1. Nb2N (niobium nitride) (P-31m, trigonal), Cl at a vacancy trap on the Nb sublattice, chlorine with 5 Nb and 4 N in its coordination shell: PBEsol on rescaled r²SCAN geometries (remark: not checked against measurements; the lowest interstitial has a host atom off its site, which may take a high barrier to reach; in the undisturbed crystal it would dissolve less, bind to vacancies more strongly and perhaps move faster) binding energy of interstitial Cl to the vacancy (positive if they attract, without zero-point energy) 3.59 eV, binding energy of interstitial Cl to the vacancy (positive if they attract, with zero-point energy from r2SCAN) 3.61 eV
2. Ti2AlN (titanium aluminum nitride) (P63/mmc, hexagonal), Cl at a vacancy trap on the N sublattice, chlorine with 6 Ti in its first coordination shell: r²SCAN (remark: not checked against measurements) binding energy of interstitial Cl to the vacancy (positive if they attract, without zero-point energy) 2.46 eV, binding energy of interstitial Cl to the vacancy (positive if they attract, with zero-point energy) 2.44 eV
3. VN (vanadium nitride) (P-6m2, hexagonal), Cl at a vacancy trap on the V sublattice, chlorine with 6 N and 3 V in its coordination shell: r²SCAN (remark: not checked against measurements; the lowest interstitial has a host atom off its site, which may take a high barrier to reach; in the undisturbed crystal it would dissolve less, bind to vacancies much more strongly and perhaps move faster; the small cell strains the interstitial, raising its energy) binding energy of interstitial Cl to the vacancy (positive if they attract, without zero-point energy) 3.56 eV, binding energy of interstitial Cl to the vacancy (positive if they attract, with zero-point energy) 3.59 eV